Simulation summary

* ScSeS in P1̄, No. 2, (100) face, d_slab = 11.2 Å: SevenNet-l3i5 (machine-learned potential) surface energy 0.57 J/m2
* WVTaSi₆ in Fmm2, No. 42, (010) face, d_slab = 7.9 Å: PET-MAD-S 1.6 (machine-learned potential) surface energy 2.04 J/m2
* K2MnGeF6 in R-3, (10-10) surface, 7.0 Å film: PBEsol+U (remark: doubtful: it includes the strain energy of another functional's geometry) surface energy 0.38 J/m2
* Ti₅Ge in Cmmm, No. 65, (010) face, d_slab = 12.7 Å: r2SCAN+SOC surface energy 2.19 J/m2
* MoRuAl in I4mm, (110) surface, 6.2 Å film: DFT (LDA) (remark: doubtful: it includes the strain energy of another functional's geometry) surface energy 2.76 J/m2
* In₂CuAsSe₂ in I4̄m2, No. 119, (100) face, d_slab = 4.2 Å: DFT-PBEsol surface energy 0.39 J/m2
* Y₄AsTe₃ in I4/mmm, No. 139, (100) face, d_slab = 15.0 Å: DFT-r2SCAN surface energy 0.44 J/m2
* In₄Ni₂Mg in R3̄m, No. 166, (101̄1) face, d_slab = 3.7 Å: HSE12s (remark: doubtful: it includes the strain energy of another functional's geometry) surface energy 0.83 J/m2
* lithium oxide in P4₂/mnm, No. 136, (110) face, d_slab = 9.1 Å: rigid-ion Morse (force field) surface energy 0.62 J/m2
* PtTa in Pmma, No. 51, (001) face, d_slab = 10.0 Å: EAM (force field) surface energy 2.28 J/m2
* Ga₃PdIr₂ in P4/mmm, No. 123, (101) face, d_slab = 5.6 Å: DFT-HSE06 (remark: doubtful: it includes the strain energy of another functional's geometry) surface energy 1.85 J/m2
* Al₂B₂N₃As in Cm, No. 8, (010) face, d_slab = 5.3 Å: DFT-r2SCAN surface energy 1.12 J/m2